First-principles data

| formula | space group | case | method | computed band gap [eV] |
|---|---|---|---|---|
| aluminium monotelluride | R3m, No. 160 | - | MN15-L | 1.3 |
| Ga₂InP₂As | P1, No. 1 | - | hybrid DFT (HSE06) | 1.7 |
| CaMgSe2 | P4/mmm | -1.5% biaxial strain in the (100) plane | hybrid DFT (HSE06) | 2.1 |
| ZnHgCa₂Se₄ | R3m, No. 160 | - | hybrid DFT (HSE06) | 1.4 |